Crystal, Symmetry, System, Method, Surface energy γ [J/m²]
rhombohedral Y2(CN2)3(11-20) slab, R-3c, "top layer CN4, then 2 C", DFT (r2SCAN), 0.68